DFT results

When an O atom (bonded to 2 In and 1 Ga at 1.84 to 2.21 Å) in low-density amorphous structure of InGaZnO₄ at 4.75 grams per cubic centimetre (defect-free, melt-quenched sample 6) is calculated with r²SCAN (remark: such values missed their lab check; a learned potential made the glass), the ¹⁷O quadrupolar coupling constant C_Q is 6.22 MHz and the quadrupolar asymmetry is 0.34.